DFT results

We ran HSE on the (11-20) surface of CaScCu2Ga2 (P-3m1) (8.6 Å film) and found that its work function is 4.0 eV. When the (010) face of TiNb$_{2}$C$_{3}$ (C2/m) (14.0 Å film) is calculated with SCAN+rVV10, the work function is 3.8 eV. When the (110) surface of ZrNiBi (F-43m) (11.0 Å film) is calculated with DFT-LDA, the work function is 4.3 eV. When the (110) face of Pd$_{4}$Pt$_{5}$Rh (P4/mmm) (3.9 Å film) is calculated with vdW-DF-C09, the work function is 5.5 eV. We ran HSE on the (110) surface of Ti5Rh4Pt (P4/mmm) (4.1 Å film) and found that its work function is 4.2 eV. When the (111) surface of Ni6In2N (Fm-3m) (4.3 Å film) is calculated with r2SCAN+rVV10, the work function is 4.9 eV. We ran GGA-PBEsol on a neutral Sb monovacancy (next to 2 Se and 4 Te) in a sheet of ordered Sb$_{2}$Se$_{0.5}$Te$_{2.5}$ (20-atom cell) and found that its work function is 4.3 eV. When the (010) surface of TaW2Mo (Immm) (4.5 Å film) is calculated with r²SCAN, the work function is 4.6 eV.